Calculated properties

* isolated Mo adatom on Cu(100) covered with 0.25 ML of S: r2SCAN+rVV10 (remark: not checked against measurements; the adatom is metastable, as it's lower once it enters or rearranges the surface; functionals disagree on its spin; the added element's arrangement is assumed) activation energy for adatom hopping along the easiest direction 0.804 eV